PBEsol+U run on Ag3PS4 (Pmn21), Cr substituting for P, 1 in 4 finished: total spin moment ms of the cell = 1.068 μB, largest local magnetic moment (spin contribution) = 2.031 μB
GGA-PBEsol run on akimotoite (MgSiO3) (R-3), As substituting for Si, 1 in 8 finished: total spin moment ms of the cell = 1 μB, largest local magnetic moment (spin contribution) = 0.228 μB
r²SCAN run on BaF6InV (P3m1), Cu_i (q = 0) defect, 27-atom cell finished: total spin moment ms of the cell = 7 μB, largest local magnetic moment (spin contribution) = 1.895 μB
r²SCAN run on MgCoCuO4 (Imma), neutral O vacancy (3-fold site), 28-atom cell (remark: doubtful) finished: total spin moment ms of the cell = 7.995 μB, largest local magnetic moment (spin contribution) = 1.628 μB
GGA-PBEsol run on Ac2CoO6Sn (C2/m), V_Ac (q = 0) defect, 30-atom cell (remark: not the ground state; doubtful: the moment doesn't fit the electron count, so bands are partly filled on this k-mesh) finished: total spin moment ms of the cell = 11.57 μB, largest local magnetic moment (spin contribution) = 2.766 μB
rVV10 run on α-MoO3 (Pnma), Fe substituting for Mo, 25% Fe finished: total spin moment ms of the cell = 2 μB, largest local magnetic moment (spin contribution) = 1.224 μB
r²SCAN run on CCrGaTa (P-6m2), Ga_Cr (q = 0) defect, 32-atom cell (remark: doubtful) finished: total spin moment ms of the cell = 13.74 μB
r²SCAN+rVV10 run on nickel selenite (Pnma), V_Se (q = 0) defect, 40-atom cell (remark: not the ground state) finished: total spin moment ms of the cell = 20 μB, largest local magnetic moment (spin contribution) = 1.814 μB